YFeSn3 in Amm2 | r²SCAN | electronic density of states at the Fermi level N(E_F): 0.43 per eV per atom
TaNbFe₂ in P4/mmm | r²SCAN | electronic density of states at the Fermi level N(E_F): 0.69 per eV per atom
Ti2Pd4Zn3 in C2/m | r²SCAN | electronic density of states at the Fermi level N(E_F): 0.44 per eV per atom
Pt4Ag in R-3m | r²SCAN | electronic density of states at the Fermi level N(E_F): 1.24 per eV per atom
Ca8P5Se in I-4 | r²SCAN | electronic density of states at the Fermi level N(E_F): 0.48 per eV per atom
Sc₃AgGa₅ in P6̄2m | r²SCAN | electronic density of states at the Fermi level N(E_F): 0.45 per eV per atom
TiFe₃Co₄ in Pmmm | r²SCAN | electronic density of states at the Fermi level N(E_F): 0.35 per eV per atom
BaGa₄Ge₃ in P4/mmm | r²SCAN | electronic density of states at the Fermi level N(E_F): 0.28 per eV per atom